Computed values

## FeSi-type AlPt, -2.4% strain along [001], no Poisson relaxation
WC results
DOS within ~0.2 eV of EF: 0.195 states/eV per atom

## Mo5Ti3 (space group P4/mmm)
WC results
DOS within ~0.2 eV of EF: 1.073 states/eV per atom

## GaRe5 (space group Cmmm)
PBEsol+SOC results
DOS within ~0.2 eV of EF: 0.946 states/eV per atom

## Sn2TiSc3N2 (space group P3m1), (0001) plane strained biaxially by +1.6%
r2SCAN+D3(BJ)-ATM results
DOS within ~0.2 eV of EF: 0.403 states/eV per atom
strain energy per atom: 7.244 meV/atom
half-trace of the in-plane stress tensor (compression negative): 4.338 GPa